Formula; Space group; System; Functional; Largest host-atom relaxation distance [angstrom]
orthorhombic B2 Ti1 W1; Amm2; neutral missing boron atom (VB) (site 1 of 2), 28-atom cell; r2SCAN; 0.064
cubic Ir7 Nb1; Fm-3m; neutral interstitial carbon atom (C_i), 32-atom cell; r2SCAN; 0.188